According to a collision-limit estimate on PBE0-D3(BJ), the gas-phase reaction PCl2(OEt) → PCl2 + OEt (remark: not checked against measurements) has a log10 of an upper bound on the high-pressure rate constant in s⁻¹ (200 °C) of -17.9, a log10 of an upper bound on the high-pressure rate constant in s⁻¹ (300 °C) of -11.3 and a log10 of an upper bound on the high-pressure rate constant in s⁻¹ (400 °C) of -6.7.
At the a collision-limit estimate on PBE0-D3(BJ) level, the gas-phase reaction TaF4(OtBu) → TaF3(OtBu) + F (remark: not checked against measurements) shows a log10 of an upper bound on the high-pressure rate constant in s⁻¹ (200 °C) of -45.0, a log10 of an upper bound on the high-pressure rate constant in s⁻¹ (300 °C) of -34.0 and a log10 of an upper bound on the high-pressure rate constant in s⁻¹ (400 °C) of -26.3.
According to a collision-limit estimate on ωB97M-V//PBE0-D3(BJ), the gas-phase reaction GeF3Cl → GeF3 + Cl (remark: not checked against measurements) has a log10 of an upper bound on the high-pressure rate constant in s⁻¹ (200 °C) of -25.6, a log10 of an upper bound on the high-pressure rate constant in s⁻¹ (300 °C) of -18.1 and a log10 of an upper bound on the high-pressure rate constant in s⁻¹ (400 °C) of -12.9.
According to a collision-limit estimate on r2SCAN-D4//PBE0-D3(BJ), the gas-phase reaction La(iPr)3 → La(iPr)2 + iPr (remark: not checked against measurements) has a log10 of an upper bound on the high-pressure rate constant in s⁻¹ (200 °C) of -5.2, a log10 of an upper bound on the high-pressure rate constant in s⁻¹ (300 °C) of -0.8 and a log10 of an upper bound on the high-pressure rate constant in s⁻¹ (400 °C) of 2.3.
According to a collision-limit estimate on CCSD(T)//PBE0-D3(BJ), the gas-phase reaction ZnMe(OPh) → ZnMe + OPh (remark: not checked against measurements) has a log10 of an upper bound on the high-pressure rate constant in s⁻¹ (200 °C) of -18.0, a log10 of an upper bound on the high-pressure rate constant in s⁻¹ (300 °C) of -11.7 and a log10 of an upper bound on the high-pressure rate constant in s⁻¹ (400 °C) of -7.2.
According to a collision-limit estimate on r2SCAN-D4//PBE0-D3(BJ), the gas-phase reaction CoCp(CO)(CNMe) → CoCp(CNMe) + CO (CNMe: methyl isocyanide) (remark: not checked against measurements) has a log10 of an upper bound on the high-pressure rate constant in s⁻¹ (200 °C) of -2.7, a log10 of an upper bound on the high-pressure rate constant in s⁻¹ (300 °C) of 1.0 and a log10 of an upper bound on the high-pressure rate constant in s⁻¹ (400 °C) of 3.5.
According to a collision-limit estimate on r2SCAN-D4//PBE0-D3(BJ), the gas-phase reaction Hf(OMe)4(thf) → Hf(OMe)4 + THF (thf: tetrahydrofuran) (remark: not checked against measurements) has a log10 of an upper bound on the high-pressure rate constant in s⁻¹ (200 °C) of 12.6.
At the a collision-limit estimate on r2SCAN-D4//PBE0-D3(BJ) level, the gas-phase reaction Ir(Me-amd)(C2H4)2 → Ir(C2H4)2 + Me-amd (Me-amd: N,N'-dimethylacetamidinato) (remark: not checked against measurements) shows a log10 of an upper bound on the high-pressure rate constant in s⁻¹ (200 °C) of -15.3, a log10 of an upper bound on the high-pressure rate constant in s⁻¹ (300 °C) of -9.1 and a log10 of an upper bound on the high-pressure rate constant in s⁻¹ (400 °C) of -4.8.